First-principles data

Task: estimate the diffusion Monte Carlo on cohesion (with LDA's fixed nodes, against r²SCAN) result for monoclinic Na6TeO6 [P2_1/c, No. 14].
Answer: DMC correction to the cohesive energy -0.10 eV/atom

Q: What does diffusion Monte Carlo on cohesion (with LDA's fixed nodes, against r²SCAN+rVV10) give for tetragonal BeMgTe2 [I-42d, No. 122]?
A: The DMC correction to the cohesive energy is -0.15 eV/atom.

Q: What does diffusion Monte Carlo on cohesion (with LDA's fixed nodes, against r²SCAN+rVV10) give for trigonal Mg2SrSb2 [P-3m1, No. 164]?
A: The DMC correction to the cohesive energy is -0.25 eV/atom.

Task: estimate the diffusion Monte Carlo on cohesion (with LDA's fixed nodes, against r²SCAN) result for tetragonal Sc2Ba3F12 [P4/mbm, No. 127].
Answer: DMC correction to the cohesive energy -0.03 eV/atom